First-principles data

* Ac₃BrN₃ (R-3): r2SCAN+rVV10 mean atoms-in-molecules (AIM) basin volume for Ac 27.3 Å³, mean atoms-in-molecules (AIM) basin volume for N 19.7 Å³, mean atoms-in-molecules (AIM) basin volume for Br 39.3 Å³
* C₃Ca₂MgO₉ (P31c): r2SCAN with spin–orbit coupling spin-orbit-induced spin splitting in the valence band 0.00 meV, CB spin splitting 0.00 meV
* C16H11F3O (P-1): r2SCAN+rVV10 energy separation between the two highest valence bands 0.04 eV
* Cu2Sb-type Mn₂Sb, antimony-121 Mössbauer spectra: r²SCAN δ_IS (Sb, rel. to InSb) 1.48 mm/s, nuclear quadrupole coupling constant of antimony 0.61 mm/s, EFG tensor eigenvalue V_zz for Sb -1.38 ×10²¹ V/m², asymmetry parameter of the electric field gradient at Sb 0.00
* NNiSr (Pnma): r²SCAN mean atoms-in-molecules (AIM) basin volume for Sr 18.4 Å³, mean atoms-in-molecules (AIM) basin volume for Ni 18.9 Å³, mean atoms-in-molecules (AIM) basin volume for N 14.8 Å³
* AsNi₉V₂ (P4/mmm): r²SCAN plasma frequency 2.41 eV, rms Fermi velocity ⟨v_F²⟩^(1/2) 1.70 ×10⁵ m/s, electrical resistivity times electron MFP 16.6 ×10⁻¹⁶ Ω m², min. plasma freq. 1.73 eV, ω_p,max 2.68 eV, resistivity × MFP along the best axis 13.0 ×10⁻¹⁶ Ω m²
* F₂FeLi₃O₂ (P2/c): r2SCAN+U shifted to the HSE06 gap refractive index along the b axis at 589 nm 1.72, refractive index at 589 nm nearly parallel to a* 1.75, refractive index at 589 nm at 9° to the c axis 1.87
* Hf₂RbSe₄ (C2/m): r2SCAN+rVV10 formation energy -1.56 eV/atom
* AuLa₂RbS₄ (Cmcm): r2SCAN+rVV10 Rb 4p PDOS per atom integrated over occupied states 6.0, VBM-referenced center of mass of the occupied Rb 4p partial DOS -10.40 eV, La 5d PDOS per atom integrated over occupied states 1.8, La 4f PDOS per atom integrated over occupied states 0.2, VBM-referenced center of mass of the occupied La 4f partial DOS -1.51 eV, Au 5d PDOS per atom integrated over occupied states 9.6
* AuBaBi₂Pd (P2₁/m): r2SCAN+rVV10 d_NN(Pd–Bi) 2.74 Å, d_NN(Au–Bi) 2.80 Å, d_NN(Ba–Pd) 3.34 Å
* F₅LiNp (C2/c): r2SCAN shifted to the HSE06 gap optical absorption edge at 1 μm⁻¹ (direct transitions only) 5.34 eV, calculated optical absorption onset relative to E_g 1.19 eV, optical absorption edge at 10 μm⁻¹ (direct transitions only) 7.91 eV, absorption coefficient at 589 nm from direct transitions 0.00 per μm, ideal solar cell efficiency η (thickness L = 0.5 μm, direct absorption) 0.0 %
* KCu2VSe4 (Ama2): r²SCAN bulk elastic modulus 24 GPa
* Mn5Rh3 (Cmmm): r²SCAN Fermi-level density of states 0.39 per eV per atom
* Al₂GaO₆V (R3): r2SCAN+U maximum sphere-projected spin moment 1.53 μ_B
* TiNbPt2 (P4/mmm): r²SCAN d_NN(Ti–Pt) 2.78 Å, shortest Nb–Nb bond length 2.81 Å
* CaO₃Si (C2/m): r²SCAN elastic tensor component C44 21.0 GPa, elastic tensor component C55 46.0 GPa, elastic tensor component C66 61.5 GPa, elastic tensor component C15 -3.7 GPa, elastic tensor component C25 12.8 GPa, elastic tensor component C35 11.3 GPa